monoclinic TiHf2O6 [C2/m] was studied in HSE06 hybrid DFT, where its computed energy gap equals 4.6 eV. monoclinic Ga2S3 was studied in HSE06 hybrid DFT, where its computed energy gap equals 3.1 eV. In experiments on Ga2S3 (Cc), the band gap is 3.2 eV. Within HSE06 hybrid DFT, monoclinic GeSi2O6 [C2/c] is found to have a computed energy gap of 5.8 eV. rhombohedral FeLaO3 was studied in HSE06 hybrid DFT, where its computed energy gap equals 3.7 eV. Within HSE06 hybrid DFT, Li11Mg6Al15As4Se8S20 [P-42m] is found to have a computed energy gap of 3.7 eV. rhombohedral Sn15Zn16TeO48 [R3] was studied in r²SCANh, where its computed energy gap equals 2.2 eV. Within r2SCAN meta-GGA, RbKSn2O3 [R-3m] is found to have a computed energy gap of 1.3 eV. Within r2SCAN meta-GGA, Zr3Ta8C7 [R-3m] (no spin) is found to have a computed energy gap of 0.0 eV.